{"formula": "SnGeSi₄", "sg": "#119", "case": "(1,1) superlattice", "xc": "GFN1-xTB (tight binding)", "Hill shear modulus [GPa]": 32.36, "E_VRH [GPa]": 85.32, "highest Γ-point phonon frequency of the simulation cell [cm⁻¹]": 454.7, "polycrystalline Poisson's ratio ν (Hill average)": 0.318, "Vickers hardness (empirical model) [GPa]": 4.886, "longitudinal sound velocity vl (polycrystalline) [km/s]": 5.861}
{"formula": "ordered In₀.₅Ga₀.₅Sb", "sg": "#156", "case": "(1,1) superlattice", "xc": "PET-MAD-S 1.6 (machine-learned potential)", "Hill shear modulus [GPa]": 24.62, "E_VRH [GPa]": 62.35, "highest Γ-point phonon frequency of the simulation cell [cm⁻¹]": 204.2, "polycrystalline Poisson's ratio ν (Hill average)": 0.266, "Vickers hardness (empirical model) [GPa]": 3.718, "longitudinal sound velocity vl (polycrystalline) [km/s]": 3.729}
{"formula": "Ti2TaVMo2", "sg": "Imm2", "case": "1 + 1 superlattice", "xc": "PET-OMAD-S (machine-learned potential)", "Hill shear modulus [GPa]": 51.30, "E_VRH [GPa]": 139.9, "highest Γ-point phonon frequency of the simulation cell [cm⁻¹]": 417.9, "polycrystalline Poisson's ratio ν (Hill average)": 0.363, "longitudinal sound velocity vl (polycrystalline) [km/s]": 5.152, "transverse elastic wave velocity in the polycrystal [km/s]": 2.386}
{"formula": "1T-HfSe₂", "sg": "#164", "xc": "PBE+D3(BJ)", "Hill shear modulus [GPa]": 27.61, "E_VRH [GPa]": 66.51, "C11 [GPa]": 121.4, "C12 [GPa]": 23.71, "C13 [GPa]": 9.23, "C33 [GPa]": 48.26}
{"formula": "PbGePAs", "sg": "#8", "xc": "PET-OMat-S (machine-learned potential)", "Hill shear modulus [GPa]": 18.32, "E_VRH [GPa]": 48.55, "highest Γ-point phonon frequency of the simulation cell [cm⁻¹]": 259.5, "polycrystalline Poisson's ratio ν (Hill average)": 0.325, "longitudinal sound velocity vl (polycrystalline) [km/s]": 3.193, "transverse elastic wave velocity in the polycrystal [km/s]": 1.626}
{"formula": "anatase TiO₂", "sg": "#141", "experiment": "TiO2 (phase not stated): shear modulus = 113.54 GPa (single crystal, 298 K), Young's modulus = 283 GPa (298 K, isotropic average from single-crystal elastic constants)", "xc": "GGA-PBEsol", "Hill shear modulus [GPa]": 57.89, "E_VRH [GPa]": 157.8, "C11 [GPa]": 356.6, "C12 [GPa]": 155.9, "C13 [GPa]": 149.8, "C33 [GPa]": 194.5}
{"formula": "ordered Cd₀.₇₅Hg₀.₂₅Se₀.₂₅S₀.₂₅Te₀.₅", "sg": "#156", "case": "(1,1) superlattice", "xc": "DFT-LDA", "remark": "doubtful", "Hill shear modulus [GPa]": 12.75, "E_VRH [GPa]": 35.30, "C11 [GPa]": 66.83, "C12 [GPa]": 47.08, "C13 [GPa]": 36.05, "C33 [GPa]": 84.28}
{"formula": "HfZrS2Se2", "sg": "P3m1", "case": "2 + 2 superlattice", "xc": "PET-MAD-S 1.6+D3(BJ) (machine-learned potential)", "Hill shear modulus [GPa]": 22.23, "E_VRH [GPa]": 54.94, "C11 [GPa]": 127.1, "C12 [GPa]": 24.35, "C13 [GPa]": 9.76, "C33 [GPa]": 34.02}